Within HSE06, a complex of a Sn dopant on a Hf site and a Sc dopant on a Hf site in m-HfO2 (charge 0, spin 1/2, about C1 symmetry, nucleus: O with 3 Hf at 2.04 to 2.19 Å, 2.69 Å from the atom with the most spin) is found to have a ¹⁷O hyperfine coupling (A_xx + A_yy + A_zz)/3 of -11.5 MHz, an anisotropic part b of the ¹⁷O hyperfine interaction (A∥ = a_iso + 2b) of -10.2 MHz, a Voronoi spin population of the atom of 0.058 electrons, a PAW-sphere s spin population of the atom of 0.002 electrons and an atomic p spin population ρ_p (PAW sphere) of 0.053 electrons.